Q: What does PBEsol+DMFT give for Co₂Mo (001) [No. 63] (8.2 Å thick)?
A: The largest lasting magnetic moment of any d shell in the paramagnetic regime is 0.436 μ_B, the maximum short-time (τ = 0) d-shell moment is 1.818 μ_B and the ratio of the quasiparticle effective mass to the band mass is 1.604.

Q: What does HSE06 give for ThCs₂Cl₆ (111) [No. 225] (6.2 Å thick)?
A: The calculated bandgap energy is 6.74 eV.

Q: What does r²SCAN give for the Rh(Ir) defect in IrYAsO [No. 129] (1 out of 8)?
A: The electronic DOS in a window of about ±0.4 eV centered on the Fermi energy is 0.302 states/eV per atom.

Task: estimate the PBEsol result for Ga₃Zn₃Hf [No. 166].
Answer: E_f -0.19 eV/atom

Task: estimate the MACE-MPA-0 (machine-learned potential) result for the neutral Hᵢ defect in hcp cadmium metal (36-site supercell, all Δμ = 0 relative to the elemental phases).
Answer: defect formation energy 0.73 eV

Q: What does PBEsol give for the neutral Nᵢ defect in Al₂GaN₃ [No. 129] (48-site supercell, all Δμ = 0 relative to the elemental phases)?
A: The defect formation energy is 4.19 eV.

Q: What does MACE-MPA-0 (machine-learned potential) give for the Ni(Pd) defect in InAuPd₂Sc₄ [No. 166] (1 out of 8)?
A: The substitutional energy is 0.94 eV.

Task: estimate the r2SCAN+rVV10 result for the neutral V(Mo) defect (site 2 of 2) in ordered W₀.₆₂₅Mo₀.₃₇₅ [No. 123] (supercell of 32 atoms).
Answer: electronic DOS in a window of about ±0.4 eV centered on the Fermi energy 0.541 states/eV per atom

Task: estimate the LDA result for Pt₂SnSe₆ [No. 162].
Answer: calculated E_g^dir 0.736 eV

Q: What does PBEsol give for LaCaSe₂ [No. 141]?
A: The electronic DOS in a window of about ±0.4 eV centered on the Fermi energy is 0.389 states/eV per atom.

Task: estimate the PBEsol result for ordered Si₀.₅Sn₀.₅ [No. 58].
Answer: calculated E_g^dir 0.597 eV

Q: What does rev-vdW-DF2 give for the neutral Liᵢ defect in ordered Cd₀.₁₂₅Zn₀.₈₇₅S₀.₇₅Se₀.₂₅ [No. 156] (48-site supercell, all Δμ = 0 relative to the elemental phases) (remark: doubtful: it includes the strain energy of another functional's geometry)?
A: The defect formation energy is 0.61 eV.